Calculated properties

MgHg3S2Te2 (R3m)
functional: r²SCAN
remark: without LO-TO splitting
highest phonon wavenumber at q = 0 (without LO–TO splitting): 276 1/cm